r2SCAN + defect scattering theory predicts that antisite copper on the aluminum sublattice (Cu$_{\mathrm{Al}}$) in CuAl (C2/m) (the 4i Al position whose shortest interatomic distance is 2.43 Å, to Cu, lattice parameter β = 125°) (remark: not checked against measurements) has an orientationally averaged specific residual resistivity (dilute limit) of 3.14 μΩ cm per at.%, a specific residual resistivity along the a axis (dilute limit) of 3.80 μΩ cm per at.%, a b-axis residual resistivity per atomic percent in the dilute limit of 2.54 μΩ cm per at.% and an out-of-plane (c-axis) residual resistivity per at.%, dilute limit of 2.63 μΩ cm per at.%. r2SCAN + defect scattering theory predicts that a substitutional scandium atom (Sc$_{\mathrm{Rh}}$) in Rh (Fm-3m) has a Δρ$_{0}$/c in the dilute limit of 2.83 μΩ cm per at.%. r2SCAN + defect scattering theory gives antimony substituting for aluminum (Sb$_{\mathrm{Al}}$) in Al$_{3}$Sc (Pm-3m) (remark: not checked against measurements) a Δρ$_{0}$/c in the dilute limit of 2.85 μΩ cm per at.%. r2SCAN + defect scattering theory gives antisite aluminum on the iridium sublattice (Al$_{\mathrm{Ir}}$) in Al$_{3}$Ir (P6$_{3}$/mmc) (remark: not checked against measurements; the lattice has imaginary phonons in one or more functionals) an orientationally averaged specific residual resistivity (dilute limit) of 57.4 μΩ cm per at.%, a specific residual resistivity along the a axis (dilute limit) of 53.1 μΩ cm per at.% and an out-of-plane (c-axis) residual resistivity per at.%, dilute limit of 66.1 μΩ cm per at.%.